Computed values

Compound, Symmetry, Case, Theory, Remark, Highest-frequency Γ mode without LO–TO splitting [cm^-1]
orthorhombic Sr₂Ag₂AsPO₈, "Amm2, No. 38", uniaxial strain ∥ [010]: -2%, DFT-PBEsol, without LO-TO splitting, 991
Sr2Mg2SiGe, P4mm, "-2.25% uniaxial strain along [110], other dimensions held", PET-OMAD-S (machine-learned potential), without LO-TO splitting, 292
tetragonal CsCaP (cesium calcium phosphide), "P4/nmm, No. 129", ε_biax = -1% in the (001) plane, DFT-r2SCAN, without LO-TO splitting, 249
rhombohedral Rb₂Na₂HgAs₂ (rubidium sodium mercury arsenide), "R3̄m, No. 166", -, DFT (LDA), without LO-TO splitting, 261
tetragonal SrZn₂GaSi (strontium zinc gallium silicide), "I4mm, No. 107", -, DFT-PBEsol, without LO-TO splitting, 320
Ga2Al3PSb4, R3m, +4.5% shear strain between [0001] and [11-20], MACE-MPA-0 (machine-learned potential), without LO-TO splitting, 385
cubic Cu₃PSe₄, "P4̄3m, No. 215", "+1% (001) biaxial strain, out-of-plane dimension fixed", DFT-PBEsol, without LO-TO splitting, 299
cubic Hf₃N₄, -, -, DFT-r2SCAN, without LO-TO splitting, 703